First-principles data

orthorhombic BiZnSr2Sb (space group Cmc2_1, no. 36) was studied in r²SCAN+rVV10 and r²SCAN, where its maximum longitudinal piezoelectric stress coefficient equals 1.08 C m⁻², its longitudinal d_max equals 58.2 pC/N, its maximum shear piezoelectric coefficient d equals 68.3 pC/N, its magnitude of the hydrostatic piezoelectric coefficient dh equals 19.7 pC/N, its piezoelectric voltage constant g33 maximized over crystal orientation equals 236 mV m/N and its max. coupling kt² equals 16.7 %.

Within r²SCAN with spin–orbit coupling, n-type carriers in monoclinic KH3PO3F (space group P2_1/c, no. 14) is found to have a maximum power factor divided by relaxation time at 300 K of 12 ×10¹⁰ W/(m K² s), a maximum power factor divided by relaxation time at 600 K of 23 ×10¹⁰ W/(m K² s) and a maximum power factor divided by relaxation time at 900 K of 29 ×10¹⁰ W/(m K² s).

Within HSE06 with spin–orbit coupling, electrons in BiZnInS4 (space group Imma) is found to have a maximum PF/τ at 300 K with a Seebeck coefficient of at least 100 μV/K in magnitude of 2.1 ×10¹⁰ W/(m K² s), a maximum PF/τ at 600 K with a Seebeck coefficient of at least 100 μV/K in magnitude of 7.6 ×10¹⁰ W/(m K² s) and a maximum PF/τ at 900 K with a Seebeck coefficient of at least 100 μV/K in magnitude of 18 ×10¹⁰ W/(m K² s).

Within r²SCAN with spin–orbit coupling, holes in trigonal PdMgF6 (space group P-31c, no. 163) (remark: The holes are so heavy that they may hop rather than move in bands, which the calculation assumes) is found to have a thermopower at 900 K for a doping level of 1e+18 cm⁻³ of 853 μV/K, a thermopower at 900 K for a doping level of 1e+19 cm⁻³ of 655 μV/K, a thermopower at 900 K for a doping level of 1e+20 cm⁻³ of 456 μV/K and a thermopower at 900 K for a doping level of 1e+21 cm⁻³ of 256 μV/K.